Computed values

DFT-PBEsol predicts that Pb₄HfNbTi₂O₁₂ (No. 38) has an energy of mixing from Pb2HfTiO6 and Pb2NbTiO6 in the Pmm2 structure of 8.367 meV/atom.